First-principles data

Zn4SeS3 (P-43m), interstitial Na, an ordered alloy by HSE06 → nearest-neighbor Na-Zn distance (charge state +1) 2.62 Å